DFT results

Task: estimate the optB88-vdW//rev-vdW-DF2 result for SiCl3I(ads) → SiCl3(ads) + I(ads) on Si-terminated tetragonal MoSi2(112) (remark: not checked against measurements).
Answer: surface reaction energy ΔE, each adsorbate in its own cell -1.60 eV

Task: estimate the PBEsol on HSE06 geometries result for B on Ga's site next to a vacancy of Ga in wurtzite GaN (P63mc) (charge -2, spin 1/2, about C1 symmetry, nucleus: N with 1 B at 1.66 Å and 3 Ga at 1.99 to 2.00 Å, 2.5 Å from the atom with the most spin).
Answer: isotropic part of the nitrogen-14 hyperfine tensor 13.1 MHz, nitrogen-14 anisotropic hyperfine parameter (A∥ − a)/2 3.38 MHz, ¹⁴N quadrupole coupling constant e²qQ/h 0.67 MHz and atomic spin population (Voronoi partitioning) 0.066 electrons

Task: estimate the r2SCAN result for the Ti-doped Σ5 (001) twist grain boundary of fcc Rh (substitutional (Rh replaced), solute loading 1.38 atoms per nm²).
Answer: nearest-neighbor Ti-Rh distance (shortest) 2.60 angstrom, Q_Bader of solute Ti 1.56 e and expansion normal to the boundary relative to the clean boundary 0.00 angstrom

Task: estimate the rev-vdW-DF2 result for atomic F on the Si-terminated C54-TiSi2(111) surface (axes a < b < c, the most weakly bound atom of an adsorbed layer of 10.3 F atoms/nm² (7 per cell), with the others left on the surface, most stable site) (remark: the clean surface is partly reconstructed; the layer reconstructs the surface, and other reconstructions may be lower).
Answer: largest F-induced displacement of a host atom (all F atoms in the cell combined) 1.63 angstrom and F-induced host strain energy (supercell total for all F atoms) 2.96 eV

Task: estimate the scalar-relativistic CCSD(T) result for the P–Cl pair (neutral atoms, isolated) (lowest-energy state found, zero impact parameter, as a function of c.m. collision energy) (remark: not checked against measurements).
Answer: r_min(E = 1 eV) 1.567 angstrom, r_min(E = 3 eV) 1.504 angstrom, r_min(E = 10 eV) 1.369 angstrom, r_min(E = 30 eV) 1.184 angstrom, r_min(E = 100 eV) 0.926 angstrom and r_min(E = 300 eV) 0.651 angstrom

Task: estimate the PBE0-D3(BJ)//ωB97X-D3(BJ) result for the gas-phase dissociative electron attachment e⁻ + P(OMe)2 → P(OMe) + OCH3⁻ (remark: not checked against measurements).
Answer: thermodynamic energy threshold E_thr at 0 K 2.05 eV

Task: estimate the HISS result for a doubly H-occupied O vacancy in amorphous indium gallium zinc oxide (In:Ga:Zn = 5:1:3) (E_F = E_CBM, μ referenced to ½O2 and ½H2) (remark: a learned potential made the glass; not checked against measurements).
Answer: root-mean-square deviation of the formation energy from its site average, charge +2 0.36 eV and root-mean-square deviation of the formation energy from its site average, charge 0 0.57 eV

Q: What does PBEsol give for zinc blende GaN co-doped with 4.17% Mg and 4.17% Zr on the cation sites (zero external stress, random alloy modelled by one Ga44Mg2Zr2N48 SQS) (remark: not checked against measurements)?
A: The unit-cell edge length a is 4.527 angstrom.